Computed values

TaC (tantalum monocarbide), film with its surfaces parallel to the (112̄0) planes, about 8 Å thick, with W for the outermost Ta
functional: AM05
work function: 4.11 eV

CN₂NbTa₂ (Amm2)
functional: PET-MAD-S 1.6 (machine-learned potential)
shear modulus (Hill average): 162.3 GPa
Young's modulus (Hill average): 405.9 GPa

CdI2-type hafnium diselenide, nanosheet, 1 layer
functional: CHGNet 0.3.0+D3(BJ) (machine-learned potential)
cleavage energy: 0.44 J/m2

AlAsGaN (R3m)
functional: GGA-PBE
lattice constant a: 3.549 Å
lattice constant c: 18.25 Å
density: 4.646 g/cm³
mean distance to the nearest neighbour: 2.110 Å
shortest distance between two atoms: 1.997 Å

BiInSe₃ (R3m), nanosheet, 3 layers
functional: HSE06@PBE
remark: doubtful
electron affinity: 4.37 eV

CoNiSi₂Zr (I4̄m2)
functional: GGA-PBE
density of states within about 0.4 eV of the Fermi level: 0.651 states/eV per atom
spin polarisation near the Fermi level: 2.59 %
largest spin moment on one atom: 0.388 μB

Ba₃CaO₁₂Ti₄ (Im3̄m)
functional: PBE0
remark: doubtful: it includes the strain energy of another functional's geometry
energy of mixing from BaTiO3 and CaTiO3 in the Pm-3m structure: 9.375 meV/atom

BN₂Sb (P3̄m1), oxygen-for-nitrogen substitution (next to 3 Sb), 1 in 16
functional: LDA
computed gap between filled and empty levels: 0.000 eV

NbO₅V(010) slab (Cm), 7.4 Å film
functional: PBE0+D3(BJ)-ATM
computed band gap: 4.23 eV

Ti2CN (P4/mmm), (110) surface, 4.3 Å film
functional: LDA
density of states within about 0.2 eV of the Fermi level: 0.374 states/eV per atom

W (tungsten) (Im3̄m), (111)-oriented surface, 10.1 Å film
functional: r2SCAN+SOC
work function: 4.28 eV
measured: work function 4.6 eV ((111) face, clean substrate before CO adsorption)

AlGaSSe, nanosheet
functional: HSE06@PBE
remark: doubtful
electron affinity: 3.60 eV

Hf₃OTi₃ (Cm)
functional: LDA
remark: doubtful: it includes the strain energy of another functional's geometry
formation energy: -0.91 eV/atom

WMo (C2/m), Mn substituting for W (next to 4 Mo and 4 W), 1 in 12
functional: SevenNet-l3i5 (machine-learned potential)
substitution energy: 0.59 eV

MgTe₂Zn(112̄0) slab (R3m), 11.0 Å film
functional: HSE06@PBE
ionization potential: 5.92 eV

NbS₂Se₂Ta (P6̄m2), neutral missing selenium atom, 24-atom cell
functional: GGA-PBEsol
remark: doubtful
density of states within about 0.4 eV of the Fermi level: 0.527 states/eV per atom

BiNa₂O₆Sb (R3)
functional: GGA-PBE
electron effective mass: 0.42 m_e

Au3Cu (Pm-3m), (111) surface, 4.6 Å film
functional: PBE+D3
remark: doubtful: it includes the strain energy of another functional's geometry
surface energy: 1.53 J/m2

AlAsGa₂Sb₂(112̄0) slab (P3m1), 6.5 Å film
functional: PET-OMat-S (machine-learned potential)
surface energy: 0.49 J/m2

AsIn₄P₂Sb (I4̄2m)
functional: MACE-MPA-0 (machine-learned potential)
shear modulus (Hill average): 21.49 GPa
Young's modulus (Hill average): 56.98 GPa
elastic constant C11: 72.94 GPa
elastic constant C12: 46.68 GPa
elastic constant C13: 45.36 GPa
elastic constant C33: 69.92 GPa

PtSi₂Zr (Pmma), neutral missing zirconium atom, 32-atom cell, from the pure elements
functional: GGA-PBE
remark: doubtful: it includes the strain energy of another functional's geometry
formation energy: 2.42 eV

Li3Al2GaO6 (C2/m)
functional: r²SCAN
shortest distance between two atoms: 1.916 Å

BaSnF₄ (barium tetrafluorostannate) (P4/nmm), nanosheet, 2 layers
functional: PBE0@PBE
computed band gap: 5.07 eV

ZnSnO₃ (zinc metastannate) (C2/m)
functional: GGA-PBE
elastic Debye temperature: 338.2 K